First-principles data

Task: estimate the r²SCAN result for the Al-Cl pair (Al on Ru's site and Cl off-centre on a vacant Ru site) in Ru in P63/mmc (96-site supercell, 3.57 Å apart, on lattice sites 3.79 Å apart, sharing 2 host neighbours, Cl beside 3 Ru).
Answer: shortest Cl-Ru interatomic distance 2.28 angstrom and displacement of Cl from the ideal lattice site 0.55 angstrom